Calculations on rutile tin dioxide with HSE06 yield a calculated widest gap in the density of states around EF of 2.834 eV and a calculated HOMO-LUMO gap of 2.834 eV. As measured, it has a band gap of 3.7 eV (rutile).